DFT results

crystal; symmetry; method; remark; result
Al3 Fe1 O6; Cm, monoclinic; r²SCAN; -; "largest atomic moment 3.79 μB; magnetisation 0.00 T; lead of parallel spins over the best other order -86.3 meV per magnetic atom"
K9 O9 Rh2; P1, triclinic; r²SCAN; the magnetic order is undecided; "largest atomic moment 1.33 μB; magnetisation 0.00 T; lead of parallel spins over the best other order -1 meV per magnetic atom"
FeCoGaSi; F-43m; r²SCAN; -; "largest atomic moment 1.18 μB; magnetisation 0.00 T; size of the spin polarisation at Fermi level 0.0 %; lead of parallel spins over the best other order -87 meV per magnetic atom"
C7 Fe4 Si2 Ta7; I4mm, tetragonal; r²SCAN; the magnetic order is undecided; "largest atomic moment 2.72 μB; magnetisation 0.00 T; size of the spin polarisation at Fermi level 0.0 %; lead of parallel spins over the best other order 0.0 meV per magnetic atom"